With r²SCAN+rVV10, we obtain for ordered Hg0.5Cd0.5Te (I-42d) a magnetic moment of 0.00 μB/atom.
Calculations on M'-LuTaO4 (P2/c) with r²SCAN+U yield a magnetic moment of 0.00 μB/atom.
With HSE06, we obtain for zircon-type CaCrO4 a magnetic moment of 0.00 μB/atom.
Calculations on Mo3B2 (P4/mbm) with r2SCAN yield a magnetic moment of 0.00 μB/atom.
With r²SCAN+rVV10, we obtain for ScO2 (C2/m) a magnetic moment of 0.00 μB/atom.
With r²SCAN+rVV10, we obtain for RbSmGeSe4 (P2_12_12_1) (remark: 4f moments left out) a magnetic moment of 0.00 μB/atom.
With r²SCAN+rVV10, we obtain for Mg7TeBr12 (R-3) a magnetic moment of 0.00 μB/atom.
Calculations on NdZn3V4O12 (Im-3) with r2SCAN (remark: 4f moments left out; the magnetic order is undecided) yield a magnetic moment of 0.25 μB/atom.